Computed values

palladium silver telluride Pd3AgTe (space group P21/m)
functional: r²SCAN
average Bader volume per Pd atom: 16.5 Å3
average Bader volume per Ag atom: 16.3 Å3
average Bader volume per Te atom: 19.9 Å3

ordered Rb0.5K0.5CdCl3 (space group Cmcm)
functional: r2SCAN+rVV10
average Bader volume per Rb atom: 25.9 Å3
average Bader volume per K atom: 22.0 Å3
average Bader volume per Cd atom: 18.6 Å3
average Bader volume per Cl atom: 33.5 Å3

intermetallic SrZn3 (space group Cmcm)
functional: r²SCAN
average Bader volume per Sr atom: 21.2 Å3
average Bader volume per Zn atom: 21.8 Å3

C14H9MnO7 (space group P-1)
functional: r2SCAN+rVV10
average Bader volume per Mn atom: 8.1 Å3
average Bader volume per H atom: 6.5 Å3
average Bader volume per C atom: 9.8 Å3
average Bader volume per O atom: 18.4 Å3

intermetallic TaPt8Ga2 (space group C2/m)
functional: r²SCAN
average Bader volume per Ta atom: 11.6 Å3
average Bader volume per Pt atom: 17.1 Å3
average Bader volume per Ga atom: 10.2 Å3

intermetallic Mg3Ir2In3 (space group P-62m)
functional: r²SCAN
average Bader volume per Mg atom: 5.7 Å3
average Bader volume per Ir atom: 29.3 Å3
average Bader volume per In atom: 25.1 Å3

intermetallic Sc2RhPd (space group Fm-3m)
functional: r²SCAN
average Bader volume per Sc atom: 10.5 Å3
average Bader volume per Rh atom: 24.7 Å3
average Bader volume per Pd atom: 23.1 Å3

intermetallic TiV5Ir2 (space group P-4m2)
functional: r²SCAN
average Bader volume per Ti atom: 9.5 Å3
average Bader volume per V atom: 10.8 Å3
average Bader volume per Ir atom: 23.3 Å3

cesium zinc gallium arsenide CsZnGaAs2 (space group C2/m)
functional: r2SCAN+rVV10
average Bader volume per Cs atom: 38.9 Å3
average Bader volume per Zn atom: 15.0 Å3
average Bader volume per Ga atom: 17.2 Å3
average Bader volume per As atom: 32.9 Å3

C18H20Cl6N2Si2 (space group P-1)
functional: r2SCAN+rVV10
average Bader volume per N atom: 12.2 Å3
average Bader volume per H atom: 7.1 Å3
average Bader volume per Si atom: 4.0 Å3
average Bader volume per C atom: 10.4 Å3
average Bader volume per Cl atom: 32.7 Å3

ordered Rb0.5Li0.5Br0.5Cl0.5 (space group Cmcm)
functional: r2SCAN+rVV10
average Bader volume per Rb atom: 27.7 Å3
average Bader volume per Li atom: 3.7 Å3
average Bader volume per Br atom: 46.1 Å3
average Bader volume per Cl atom: 34.7 Å3

intermetallic HfMnFe4 (space group F-43m)
functional: r²SCAN
average Bader volume per Hf atom: 13.5 Å3
average Bader volume per Mn atom: 13.2 Å3
average Bader volume per Fe atom: 13.4 Å3

SnP4O12 (space group C2/c)
functional: r²SCAN
average Bader volume per Sn atom: 9.5 Å3
average Bader volume per P atom: 2.9 Å3
average Bader volume per O atom: 16.2 Å3

La5Se5S2 (space group C2/m)
functional: r2SCAN+rVV10
average Bader volume per La atom: 22.2 Å3
average Bader volume per Se atom: 34.5 Å3
average Bader volume per S atom: 31.7 Å3

C5H5NO5S (space group P212121)
functional: r2SCAN+rVV10
average Bader volume per C atom: 7.2 Å3
average Bader volume per H atom: 5.5 Å3
average Bader volume per O atom: 16.8 Å3
average Bader volume per N atom: 12.8 Å3
average Bader volume per S atom: 4.1 Å3

beta-Mn-type Al2Mo3C
functional: r²SCAN
average Bader volume per Mo atom: 16.2 Å3
average Bader volume per Al atom: 11.2 Å3
average Bader volume per C atom: 9.6 Å3

ordered NbW1.5Mo0.5 (space group Cmmm)
functional: r²SCAN
average Bader volume per Nb atom: 14.0 Å3
average Bader volume per W atom: 18.4 Å3
average Bader volume per Mo atom: 15.6 Å3

C14 Laves phase Mg2Dy
functional: r²SCAN
average Bader volume per Dy atom: 26.4 Å3
average Bader volume per Mg atom: 23.6 Å3

dipotassium dodecahydrododecaborate (K2B12H12) (space group Fm-3)
functional: r²SCAN
average Bader volume per K atom: 21.4 Å3
average Bader volume per B atom: 6.7 Å3
average Bader volume per H atom: 11.4 Å3

sodium bismuth plutonium sulfide Na2BiPuS4 (space group P2/m)
functional: r²SCAN
average Bader volume per Na atom: 9.6 Å3
average Bader volume per Bi atom: 21.8 Å3
average Bader volume per Pu atom: 20.5 Å3
average Bader volume per S atom: 32.5 Å3

ruthenium aluminum silicide Ru5Al4Si (space group P4/mmm)
functional: r²SCAN
average Bader volume per Ru atom: 20.2 Å3
average Bader volume per Al atom: 4.9 Å3
average Bader volume per Si atom: 9.7 Å3

LaSiBi (space group Cmcm)
functional: r2SCAN+rVV10
average Bader volume per La atom: 23.6 Å3
average Bader volume per Si atom: 22.1 Å3
average Bader volume per Bi atom: 37.7 Å3

KCs2SbCl6 (space group P21/c)
functional: r2SCAN+rVV10
average Bader volume per Cs atom: 40.3 Å3
average Bader volume per K atom: 19.9 Å3
average Bader volume per Sb atom: 18.2 Å3
average Bader volume per Cl atom: 36.2 Å3

intermetallic La3NiPt2Zn3 (space group P-62m)
functional: r²SCAN
average Bader volume per La atom: 21.4 Å3
average Bader volume per Ni atom: 17.8 Å3
average Bader volume per Pt atom: 27.3 Å3
average Bader volume per Zn atom: 18.1 Å3

K3Sr2RhO6 (space group C2/m)
functional: r²SCAN
average Bader volume per K atom: 18.9 Å3
average Bader volume per Sr atom: 16.8 Å3
average Bader volume per Rh atom: 11.0 Å3
average Bader volume per O atom: 15.2 Å3

lanthanum hexaboride (LaB6) (space group Pm-3m)
functional: r²SCAN
average Bader volume per La atom: 19.7 Å3
average Bader volume per B atom: 8.7 Å3

LiAgTiF6 (space group P-31c)
functional: r²SCAN
average Bader volume per Li atom: 2.9 Å3
average Bader volume per Ag atom: 19.9 Å3
average Bader volume per Ti atom: 6.5 Å3
average Bader volume per F atom: 14.8 Å3

Y2Rh5AgB2 (space group P4/mbm)
functional: r²SCAN
average Bader volume per Y atom: 13.2 Å3
average Bader volume per Rh atom: 17.3 Å3
average Bader volume per Ag atom: 17.1 Å3
average Bader volume per B atom: 7.9 Å3

C6H8N6O4 (space group P-1)
functional: r2SCAN+rVV10
average Bader volume per C atom: 6.9 Å3
average Bader volume per H atom: 3.9 Å3
average Bader volume per O atom: 16.1 Å3
average Bader volume per N atom: 12.2 Å3

triclinic distrontium divanadate
functional: r²SCAN
average Bader volume per Sr atom: 16.9 Å3
average Bader volume per V atom: 7.5 Å3
average Bader volume per O atom: 15.9 Å3

stannous selenide (SnSe) (space group R3m)
functional: r2SCAN+rVV10
average Bader volume per Sn atom: 23.8 Å3
average Bader volume per Se atom: 30.2 Å3

intermetallic NbWCo (space group Fddd)
functional: r²SCAN
average Bader volume per Nb atom: 14.1 Å3
average Bader volume per W atom: 17.1 Å3
average Bader volume per Co atom: 12.7 Å3